First-principles data

rutile germanium(IV) oxide (P42/mnm, No. 136), point defect H_i, charge +1
functional: HSE06 (partly with r2SCAN force constants) + T-matrix
remark: not checked against measurements; the defect's scattering is probably a little low; a charged defect's resonance can depend on the cell's size
lowest resonance frequency in phonon scattering from the phase shifts, including broad resonances: 9.5 THz

elemental silicon, S_Si-Pt_Si pair, net spin 0 μB at charge +2 and 1 μB at charge +1
functional: hybrid DFT (HSE06)
remark: from an extrapolated curve; such barriers missed their lab check, and real ones can be far lower
classical electron-capture energy barrier from the crossing of the configuration-coordinate curves, initial charge +2: 1.17 eV

orthorhombic silicon carbodiimide nitride (Aea2, No. 41), point defect Ru_i
functional: G0W0 from r2SCAN + r2SCAN relaxation energies
remark: a lower state may be missing; less sure for a partly filled d or f shell; a charge may not be stable; an unsure finite-size correction; the carriers may be the host's own; the host's gap may be too narrow; not converged with the cell's size; not checked against measurements
(+3/+2) triple donor level above the valence band: 0.73 eV

freestanding corundum-type Al2O3 (α phase, R-3c) nanosheet with (0001) faces and a thickness of 7 cation layers, indexed on a 4.8 × 4.8 × 13.0 Å cell, 2×2 cell, bare, doped with 1 Ga for Al per 78 Å² cell, dopants in the middle layers
functional: r2SCAN+rVV10
remark: not checked against measurements; the k-mesh can miss a band edge
ionisation energy I measured to the upper of the slab's two vacuum levels: 6.67 eV
lower of the two faces' vacuum levels minus the valence band edge energy: 6.59 eV
electron affinity (EA) at the higher-vacuum-level face: 1.31 eV
electron affinity (EA) on the lower-vacuum-level side: 1.23 eV
calculated E_gap (counting any surface states): 5.36 eV

non-crystalline Ga-Zn oxide of metal composition Ga:Zn = 1:1, Ga atom (bonded to 5 O; 3.40 Å from the defect) at an O vacancy (charge 0; the missing O was bonded to 1 Ga and 2 Zn; nearest metals Ga at 1.5 Å, Zn at 1.8 Å, Zn at 2.1 Å, Ga at 2.8 Å and Ga at 3.3 Å)
functional: DFT (r2SCAN)
remark: not checked against measurements; a learned potential made the glass; with the core hole its sign may differ
initial-state Ga 1s binding energy relative to the average for gallium in the defect-free film: -0.11 eV
initial-state Ga 1s core-level binding energy shift relative to the same atom in the defect-free structure: 0.03 eV

non-crystalline Ga-Zn oxide of metal composition Ga:Zn = 2:1, Ga atom (bonded to 4 O; 2.71 Å from the defect) at an O vacancy holding one H (charge +1; as H on metal; the missing O was bonded to 2 Ga and 1 Zn; nearest metals Ga at 1.8 Å, Zn at 2.1 Å, Ga at 2.7 Å, Ga at 3.6 Å and Ga at 3.6 Å)
functional: LAK on r2SCAN geometries
remark: such values missed their lab check; a learned potential made the glass
gallium-71 quadrupolar coupling C_Q: -13.3 MHz

homogeneous gas reaction in which HfH2Cl2 and SiH4 swap ligands to yield HfH3Cl and SiH3Cl
functional: PBE0-D3(BJ)//ωB97X-D3(BJ)
remark: not checked against measurements
reaction enthalpy ΔHr (298 K): 132.9 kJ/mol

amorphous mixed oxide of indium, gallium and zinc in the atomic proportions 1:4:1, O atom (bonded to 1 In and 2 Ga; to 1 In and 3 Ga without the defect; 3.07 Å from the defect) at an O vacancy holding one H (charge -1; as H on metal; the missing O was bonded to 1 In, 1 Ga and 1 Zn; nearest metals Ga at 1.7 Å, In at 2.0 Å, Zn at 2.2 Å, Ga at 3.2 Å and Ga at 3.7 Å)
functional: HSE06 on r2SCAN geometries
remark: such values missed their lab check; a learned potential made the glass; metals trap two of the electrons, and in HSE06 such forms are almost never as stable as charge +1
C_Q(¹⁷O): 4.42 MHz

orthorhombic zirconium disilicide (Cmcm, No. 63), vacancy-mediated migration of Pt, on Si's site, paired with a vacancy of Si, axes c < a < b, rich limits set by the pure elements or spontaneous vacancies, ignoring other compounds
functional: optB86b-vdW on r2SCAN geometries
remark: the same calculation in r2SCAN missed its lab check; diffusion in real samples may be far faster
Zr-rich activation energy for diffusion via equilibrium vacancies: 1.98 eV
Si-rich activation energy for diffusion via equilibrium vacancies: 2.98 eV

Ru2Al3 (I4/mmm), dissolved Co, rich limits set by the pure elements or spontaneous vacancies, ignoring other compounds
functional: RPBE on r2SCAN geometries
remark: the same calculation in r2SCAN missed its lab check; this route is in doubt
equilibrium activation energy for diffusion by the Ru vacancy mechanism, relative to its most stable site (Ru-rich limit): 5.19 eV
activation energy for Al-vacancy-mediated diffusion at equilibrium under Ru-rich conditions, referenced to the most stable site: 2.65 eV
activation energy for Ru-vacancy-mediated diffusion at equilibrium under Al-rich conditions, referenced to the most stable site: 3.51 eV
equilibrium activation energy for diffusion by the Al vacancy mechanism, relative to its most stable site (Al-rich limit): 6.58 eV

Si_C near the nitrided SiO2/4H-SiC(11-20) heterointerface, 2.1 Å into the 4H-SiC from interface 2, at a site bonded to 4 Si
functional: TASK
remark: one site in one model; shallow levels aren't counted
charge state stable throughout the bandgap of 4H-SiC: 0.00 e

CHC* on Rh(100)
functional: r2SCAN+rVV10//rev-vdW-DF2
remark: the same calculation in rev-vdW-DF2 missed its lab check
reaction energy of formation from gaseous CH4 and gaseous H2: 1.89 eV